Computed values

## Si2Sb3AsO14 [P3]
PBE+D2 results
remark: doubtful: it includes the strain energy of another functional's geometry
energy of mixing from SiSb2O7 and SiAs2O7 in the P63/m structure: 7.640 meV/atom